DFT results

Q: What does PBE give for Ba3SrF4I4 (space group I4mm) (remark: doubtful: the cell and its end members may not have kept one structure)?
A: The mixing energy relative to BaFI and SrFI in the P4/nmm structure is 8.815 meV atom⁻¹.